CCuNO (P63mc) by r2SCAN meta-GGA -> average electronic part of the relative permittivity 3.813, zero-frequency electronic refractive index (directional average) 1.953
Mg2PbS2Se2Sn (Cm) by DFT (PBEsol) (remark: doubtful) -> average electronic part of the relative permittivity 10.94, zero-frequency electronic refractive index (directional average) 3.307
AlBIn2P4 (I-42m) by DFT (PBEsol) (remark: doubtful) -> average electronic part of the relative permittivity 11.23, zero-frequency electronic refractive index (directional average) 3.351
Cl6Cs2LiRh (P-3m1) by DFT-LDA -> average electronic part of the relative permittivity 3.320, zero-frequency electronic refractive index (directional average) 1.822, optical birefringence (extraordinary minus ordinary) 0.020
BiOPSr4 (I4mm) by DFT-LDA (remark: doubtful: the k-mesh, or the interpolation on it, may be too coarse) -> average electronic part of the relative permittivity 9.443
SrCuAgSiSSe3 (P1) by DFT (PBEsol) (remark: doubtful) -> average electronic part of the relative permittivity 8.409, zero-frequency electronic refractive index (directional average) 2.900
Cs2I4Mg (I4/mmm) by DFT (PBEsol) -> average electronic part of the relative permittivity 3.529, zero-frequency electronic refractive index (directional average) 1.879, optical birefringence (extraordinary minus ordinary) -0.037
Ca4O5Sr (C2/m), -1.6% (001) biaxial strain by r2SCAN+D4 -> average electronic part of the relative permittivity 3.540, zero-frequency electronic refractive index (directional average) 1.882
MgCd2SbClI2 (Pm) by r2SCAN meta-GGA (remark: doubtful) -> average electronic part of the relative permittivity 4.755, zero-frequency electronic refractive index (directional average) 2.181
AlSb (P42/mnm) by HLE16 -> average electronic part of the relative permittivity 9.222, zero-frequency electronic refractive index (directional average) 3.037; vs measured: AlSb (cubic, F-43m): electronic permittivity = 10.24, refractive index = 3.2 (at 5000 nm)
Cl6Fr2InTl3 (Amm2) by r2SCAN meta-GGA -> average electronic part of the relative permittivity 3.341, zero-frequency electronic refractive index (directional average) 1.828
CsK2P (Fm-3m) by DFT (PBEsol) (remark: doubtful) -> average electronic part of the relative permittivity 7.067, zero-frequency electronic refractive index (directional average) 2.659
B3In2N5 (I-4m2), at 2 GPa by r2SCAN+D3(BJ) (remark: doubtful) -> average electronic part of the relative permittivity 6.976, zero-frequency electronic refractive index (directional average) 2.641
Li5NaO6 (Cm) by DFT (PBEsol) -> average electronic part of the relative permittivity 2.844, zero-frequency electronic refractive index (directional average) 1.687
GePbPt4Sn2Zr4 (Cm) by DFT (PBEsol) (remark: doubtful) -> average electronic part of the relative permittivity 17.79, zero-frequency electronic refractive index (directional average) 4.218
GaAlSTeSe (P1) by DFT (PBEsol) -> average electronic part of the relative permittivity 7.413, zero-frequency electronic refractive index (directional average) 2.723
AuBrI3K5 (Cm) by r2SCAN meta-GGA -> average electronic part of the relative permittivity 2.864, zero-frequency electronic refractive index (directional average) 1.692
GeO4Zn2 (I-42m), fixed Zn2SiO4 cell by r2SCAN+D3(BJ)-ATM -> average electronic part of the relative permittivity 3.382, zero-frequency electronic refractive index (directional average) 1.839, optical birefringence (extraordinary minus ordinary) -0.002; vs measured: unstrained GeO4Zn2 (hexagonal, R-3): refractive index = 1.802 (at 589 nm, along c)
As4GeK4Si (I222) by DFT (PBEsol) (remark: doubtful) -> average electronic part of the relative permittivity 6.932, zero-frequency electronic refractive index (directional average) 2.633
B2BaGa2O7 (R32) by r2SCAN+D3(BJ) -> average electronic part of the relative permittivity 2.563, zero-frequency electronic refractive index (directional average) 1.601, optical birefringence (extraordinary minus ordinary) -0.038
HgMgS2 (P-4m2) by DFT (PBEsol) (remark: doubtful) -> average electronic part of the relative permittivity 6.539, zero-frequency electronic refractive index (directional average) 2.557
AsCaNa3Sb2Sr2 (Amm2) by DFT (PBEsol) (remark: doubtful) -> average electronic part of the relative permittivity 9.507, zero-frequency electronic refractive index (directional average) 3.083
Li2NbO6Ta (P1) by r2SCAN meta-GGA -> average electronic part of the relative permittivity 3.763, zero-frequency electronic refractive index (directional average) 1.940
Sr2Au2AsPO8 (Amm2) by r2SCAN meta-GGA -> average electronic part of the relative permittivity 3.679, zero-frequency electronic refractive index (directional average) 1.918
Ca2Cl6InK (R3), fixed KCa2InBr6 cell by r2SCAN meta-GGA -> average electronic part of the relative permittivity 2.588, zero-frequency electronic refractive index (directional average) 1.609, optical birefringence (extraordinary minus ordinary) -0.005
LuC3O6H3 (R3m) by HLE16 -> average electronic part of the relative permittivity 2.699, zero-frequency electronic refractive index (directional average) 1.643, optical birefringence (extraordinary minus ordinary) -0.022
CdMg2S4Zn (P-42m) by r2SCAN meta-GGA -> average electronic part of the relative permittivity 4.540, zero-frequency electronic refractive index (directional average) 2.131, optical birefringence (extraordinary minus ordinary) -0.028
BaCaCdS3 (Cmcm) by r2SCAN meta-GGA -> average electronic part of the relative permittivity 4.892, zero-frequency electronic refractive index (directional average) 2.212
Y3BiO2S4 (Cm) by r2SCAN+D3(BJ) -> average electronic part of the relative permittivity 7.125, zero-frequency electronic refractive index (directional average) 2.669
HgS3Zn2 (R3m) by DFT (PBEsol) (remark: doubtful) -> average electronic part of the relative permittivity 7.471, directionally averaged lattice thermal conductivity κ_L at 300 K 2.677 W/m-K, κ_L perpendicular to c at 300 K 3.295 W/m-K, phonon thermal conductivity along the c-axis at 300 K 1.443 W/m-K, mean κ_lat of the monoisotopic crystal at T = 300 K 2.764 W/m-K, zero-frequency electronic refractive index (directional average) 2.733
AgBS2 (I-42d) by DFT (PBEsol) -> average electronic part of the relative permittivity 8.086, zero-frequency electronic refractive index (directional average) 2.844
CaMg2Ga2N4 (Cm), on the lattice of CaMg2Al2N4 by AK13 -> average electronic part of the relative permittivity 5.054, zero-frequency electronic refractive index (directional average) 2.248